Calculated properties

Within r²SCAN, HgCdAs2P2 (P41) (temperature: 300) is found to have a c-axis phonon thermal conductivity κ_ph at room temperature (Boltzmann transport equation, r²SCAN meta-GGA) of 1.29 W/m-K.
NaLuF4 (P-3) (temperature: 300) was studied in r²SCAN, where its c-axis phonon thermal conductivity κ_ph at room temperature (Boltzmann transport equation, r²SCAN meta-GGA) equals 2.26 W/m-K.
Within r²SCAN, ZnGaON (R3m) (temperature: 300, grain: 20) is found to have a c-axis phonon thermal conductivity κ_ph at room temperature (Boltzmann transport equation, r²SCAN meta-GGA) of 55.67 W/m-K.
Within r²SCAN, Na2LiP7 (P-1) (temperature: 300) is found to have a c-axis phonon thermal conductivity κ_ph at room temperature (Boltzmann transport equation, r²SCAN meta-GGA) of 0.51 W/m-K.
CoAl(BO3)2 (R-3) (temperature: 300, grain: 20) was studied in r²SCAN, where its c-axis phonon thermal conductivity κ_ph at room temperature (Boltzmann transport equation, r²SCAN meta-GGA) equals 40.99 W/m-K.
CuAu-ordered InGaP2 (P-4m2) (temperature: 300) was studied in r²SCAN, where its c-axis phonon thermal conductivity κ_ph at room temperature (Boltzmann transport equation, r²SCAN meta-GGA) equals 52.85 W/m-K.
Within r²SCAN, BeAlF5 (C2/c) (temperature: 300, grain: 20) is found to have a c-axis phonon thermal conductivity κ_ph at room temperature (Boltzmann transport equation, r²SCAN meta-GGA) of 10.82 W/m-K.
ScSbO4 (Cmmm) (temperature: 300) was studied in r²SCAN, where its c-axis phonon thermal conductivity κ_ph at room temperature (Boltzmann transport equation, r²SCAN meta-GGA) equals 51.16 W/m-K.